{"compound": "Li2HfO3", "space_group": "C2/c", "method": "r2SCAN meta-GGA", "D_calc [g/cm3]": 6.69, "energy relative to competing phases [meV per atom]": -23, "cohesive energy [eV per atom]": 6.01, "experimental value": "Li2HfO3 (Cc): density = 6.54 g/cm³ (directly measured, not X-ray density)"}
{"compound": "CaZrF6", "space_group": "P-31c", "method": "r2SCAN+rVV10", "D_calc [g/cm3]": 3.26, "energy relative to competing phases [meV per atom]": 73, "cohesive energy [eV per atom]": 5.81}
{"compound": "YHS", "space_group": "P2_13", "method": "r2SCAN+D4", "D_calc [g/cm3]": 3.84, "energy relative to competing phases [meV per atom]": 151}
{"compound": "Cd2Br3", "space_group": "P-3m1", "method": "r2SCAN+rVV10", "D_calc [g/cm3]": 4.83, "energy relative to competing phases [meV per atom]": 203, "cohesive energy [eV per atom]": 2.14}
{"compound": "BaAl2", "space_group": "P4/nmm", "method": "DFT (PBE)", "D_calc [g/cm3]": 3.61, "energy relative to competing phases [meV per atom]": -1, "cohesive energy [eV per atom]": 3.17, "DOS at the Fermi level [per eV per atom]": 0.31}
{"compound": "LiBeN", "space_group": "P2_1/c", "method": "r2SCAN meta-GGA", "D_calc [g/cm3]": 2.10, "energy relative to competing phases [meV per atom]": 46, "cohesive energy [eV per atom]": 4.34}
{"compound": "Li2Ac3Rh7", "space_group": "R3m", "method": "r2SCAN meta-GGA", "D_calc [g/cm3]": 10.44, "cohesive energy [eV per atom]": 4.79, "DOS at the Fermi level [per eV per atom]": 0.64}
{"compound": "CaAgSi", "space_group": "Pnma", "method": "r2SCAN meta-GGA", "D_calc [g/cm3]": 4.71, "energy relative to competing phases [meV per atom]": 52, "cohesive energy [eV per atom]": 3.60, "DOS at the Fermi level [per eV per atom]": 0.44}
{"compound": "Ba(BrO3)Br", "space_group": "Cmc2_1", "method": "r2SCAN meta-GGA", "D_calc [g/cm3]": 4.11, "energy relative to competing phases [meV per atom]": 167}
{"compound": "IrPtSn2", "space_group": "P-3m1", "method": "DFT (PBE)", "D_calc [g/cm3]": 12.72, "energy relative to competing phases [meV per atom]": -15, "cohesive energy [eV per atom]": 5.20, "DOS at the Fermi level [per eV per atom]": 0.41}
{"compound": "CaNi2Ge2", "space_group": "I4/mmm", "method": "r2SCAN meta-GGA", "D_calc [g/cm3]": 6.15, "cohesive energy [eV per atom]": 4.39, "DOS at the Fermi level [per eV per atom]": 0.585}
{"compound": "NbSBr", "space_group": "Imm2", "method": "r2SCAN meta-GGA", "D_calc [g/cm3]": 4.96, "energy relative to competing phases [meV per atom]": 14, "cohesive energy [eV per atom]": 4.81}